Simulation summary

| formula | space group | functional | mass density [g cm⁻³] | energy relative to the most stable decomposition products [meV per atom] | cohesive energy per atom [eV/atom] |
|---|---|---|---|---|---|
| K2LiVO4 | C2/m, No. 12 | r²SCAN | 2.77 | -13 | 4.86 |
| Ba2Be(PO4)2 | Pc, No. 7 | r²SCAN | 4.20 | 53 | 5.86 |